Computed values

formula & symmetry & case & theory & calculated band gap in the photodiode [eV] \\
\hline
PdP2 & #15 & wavelength: 630, thickness: 600, diameter: 10, bias: 0.5, gap: HSE06, bands: semilocal & HSE06, with r2SCAN's spin-orbit correction & 0.97 \\
spinel CdAl2O4 & Fd-3m & wavelength: 213, thickness: 1000, diameter: 30, bias: 2, gap: HSE06, bands: semilocal & HSE06, with r2SCAN's spin-orbit correction & 4.49 \\
Al32O47 & P1 & wavelength: 193, thickness: 2000, diameter: 50, bias: 3, gap: HSE06, bands: semilocal & HSE06, without spin-orbit coupling & 4.87 \\
Y3CNS & P3m1 & wavelength: 850, thickness: 600, diameter: 5, bias: 1.2, gap: HSE06, bands: hse06 & HSE06, with r2SCAN's spin-orbit correction & 0.63 \\
ZnAs & #61 & wavelength: 850, thickness: 600, diameter: 5, bias: 1.2, gap: HSE06, bands: hse06 & HSE06, with r2SCAN's spin-orbit correction & 0.90 \\
Ba2PN3 & #64 & wavelength: 248, thickness: 2000, diameter: 50, bias: 3, gap: HSE06, bands: semilocal & HSE06, with r2SCAN's spin-orbit correction & 2.50 \\
KZnAlAs2 & P3m1 & wavelength: 630, thickness: 600, diameter: 10, bias: 0.5, gap: HSE06, bands: semilocal & HSE06, with r2SCAN's spin-orbit correction & 1.24 \\
CdSn2O5 & #63 & wavelength: 355, thickness: 2000, diameter: 50, bias: 3, gap: HSE06, bands: semilocal & HSE06, with r2SCAN's spin-orbit correction & 2.14 \\